First-principles data

Calculations on PbZrSiO6 (P2, No. 3) with DFT (PBEsol) yield a lattice constant a of 5.676 Å, a lattice constant b of 6.418 Å, a lattice constant c of 5.807 Å, a density of 3.719 g/cm³, a mean distance to the nearest neighbour of 1.779 Å and a mean distance from Pb to its 4 nearest neighbours of 2.041 Å.

With DFT (PBE), we obtain for PdAu (P4/nmm) a lattice constant a of 2.870 Å, a lattice constant c of 8.061 Å, a density of 15.17 g/cm³, a mean distance to the nearest neighbour of 2.819 Å and a shortest distance between two atoms of 2.785 Å.

With DFT (PBE), we obtain for Cd3SSeTe (Imm2, No. 44) a lattice constant a of 4.417 Å, a lattice constant b of 4.418 Å, a lattice constant c of 18.59 Å, a density of 5.271 g/cm³, a mean distance to the nearest neighbour of 2.665 Å and a shortest distance between two atoms of 2.599 Å.

Calculations on P_O (next to 2 Ru and 1 W) in RuWO4 (Cmmm, No. 65) (12.5% P) with r2SCAN meta-GGA yield a lattice constant a of 7.295 Å, a lattice constant b of 6.865 Å, a lattice constant c of 2.887 Å, a mean distance from the doped site to its 3 nearest neighbours of 2.243 Å and a change in volume per atom of 10.27 %.

Calculations on ordered SnSe0.5Te0.5 (R-3m, No. 166) with DFT (PBEsol) yield a lattice constant a of 4.332 Å, a lattice constant c of 21.12 Å, a density of 6.444 g/cm³, a mean distance to the nearest neighbour of 3.025 Å and a shortest distance between two atoms of 2.989 Å.

Calculations on LuAl3 (P63/mmc) with r2SCAN meta-GGA yield a lattice constant a of 6.119 Å, a lattice constant c of 4.543 Å, a density of 5.770 g/cm³, a mean distance to the nearest neighbour of 2.810 Å and a shortest distance between two atoms of 2.749 Å.

With DFT (PBE), we obtain for Mn_Cu in pyrite-type copper disulphide (1 in 8) a lattice constant a of 5.805 Å, a mean distance from the doped site to its 6 nearest neighbours of 2.343 Å and a change in volume per atom of -0.880 %.

With DFT (PBE), we obtain for Zn_Al in AlBiIn3Sb3 (R3m, No. 160) (1 in 4) a lattice constant a of 4.633 Å, a lattice constant c of 45.87 Å, a mean distance from the doped site to its 4 nearest neighbours of 2.726 Å and a change in volume per atom of -0.514 %.

With DFT (PBEsol), we obtain for Nb substituting for Zr in Zr2Rh4AlPb (R-3m) (1 in 8) a lattice constant a of 4.466 Å, a lattice constant c of 22.82 Å, a mean distance from the doped site to its 7 nearest neighbours of 2.647 Å and a change in volume per atom of -0.367 %.

With DFT (PBEsol), we obtain for O substituting for N (site 1 of 2) in β-Si3N4 (P63/m) (1 in 16) a lattice constant a of 7.602 Å, a lattice constant c of 2.974 Å, a mean distance from the doped site to its 3 nearest neighbours of 1.809 Å and a change in volume per atom of 0.683 %.

Measurements on NbC (Fm-3m) find a = 4.47 Å (298 K) and a density of 7.82 g/cm³ (cubic, theoretical (fully dense)). Calculations on rock-salt niobium(IV) carbide (Fm-3m, No. 225) with DFT (PBEsol) yield a lattice constant a of 4.448 Å, a density of 7.918 g/cm³, a mean distance to the nearest neighbour of 2.224 Å and a shortest distance between two atoms of 2.224 Å.

With r2SCAN meta-GGA, we obtain for Al8Pd4Th (C2/m, No. 12) a lattice constant a of 10.40 Å, a lattice constant b of 8.886 Å and a lattice constant c of 5.400 Å.

With r2SCAN meta-GGA, we obtain for Cd3Se2Te (P6_3mc, No. 186) a lattice constant a of 4.441 Å, a lattice constant c of 21.76 Å, a density of 5.565 g/cm³, a mean distance to the nearest neighbour of 2.687 Å and a shortest distance between two atoms of 2.657 Å.

With DFT (PBEsol), we obtain for I substituting for S (next to 1 Cd and 3 Zn) in CdZnS2 (P3m1) (5.56% I) a lattice constant a of 3.995 Å, a lattice constant c of 6.582 Å, a mean distance from the doped site to its 4 nearest neighbours of 2.859 Å and a change in volume per atom of 3.716 %.

Calculations on Hg_In (next to 1 As and 3 Sb) in ordered In0.5Al0.25Ga0.25Sb0.75As0.25 (P1, No. 1) (1 in 8) with r2SCAN meta-GGA yield a lattice constant a of 4.382 Å, a lattice constant b of 7.644 Å, a lattice constant c of 7.645 Å, a mean distance from the doped site to its 4 nearest neighbours of 2.739 Å and a change in volume per atom of -0.351 %.

With DFT (PBEsol), we obtain for NbMo2CrN4 (P-6m2) a lattice constant a of 2.816 Å and a lattice constant c of 11.09 Å.